DFT results

When an O atom (bonded to 3 Ga; 3.14 Å from the defect) at an O vacancy holding one H (charge -1; as H on metal; the missing O was bonded to 2 In and 2 Ga; nearest metals In at 1.8 Å, Ga at 2.0 Å, In at 2.1 Å, Ga at 2.5 Å and Ga at 3.7 Å) in a-InGaO (In:Ga = 1:2) is calculated with LAK on r2SCAN geometries (remark: such values missed their lab check; a learned potential made the glass; metals trap two of the electrons, and in HSE06 such forms are almost never as stable as charge +1), the C_Q (e²qQ/h) of ¹⁷O is 6.09 MHz.
When an O atom (bonded to 2 In and 2 Ga; 2.61 Å from the defect) at interstitial H (charge -1; as H on metal; nearest metals Ga at 1.7 Å, In at 1.9 Å, Ga at 2.8 Å, Ga at 3.0 Å and Ga at 3.0 Å) in amorphous phase of In-Ga-Zn-O with 2:3:1 cation stoichiometry is calculated with HSE06 on r2SCAN geometries (remark: such values missed their lab check; a learned potential made the glass; usually not the lowest form at this charge), the C_Q (e²qQ/h) of ¹⁷O is 2.07 MHz.
When an O atom (bonded to 1 In and 2 Ga; 3.37 Å from the defect) at interstitial H (charge +1; as a hydroxyl; nearest metals Zn at 2.3 Å, Zn at 2.6 Å, In at 2.7 Å, Ga at 2.7 Å and Zn at 2.7 Å) in amorphous InGaZnO4 (cooled at 270 K/ps) is calculated with r²SCAN (remark: such values missed their lab check; a learned potential made the glass), the C_Q (e²qQ/h) of ¹⁷O is 3.94 MHz and the asymmetry η$_Q$ of the quadrupole coupling tensor is 0.69.
We ran r²SCAN on an O atom (bonded to 2 In and 1 Zn; 2.98 Å from the defect) at an O vacancy holding one H (charge -1; as H on metal; the missing O was bonded to 4 In; nearest metals In at 1.7 Å, In at 2.4 Å, In at 2.5 Å, In at 2.5 Å and Zn at 2.8 Å) in a-InZnO (In:Zn = 2:1) (remark: such values missed their lab check; a learned potential made the glass; it may ionize in a larger cell; metals trap two of the electrons, and in HSE06 such forms are almost never as stable as charge +1; includes a lasting rearrangement of the glass) and found that its C_Q (e²qQ/h) of ¹⁷O is 4.76 MHz and its asymmetry η$_Q$ of the quadrupole coupling tensor is 0.81.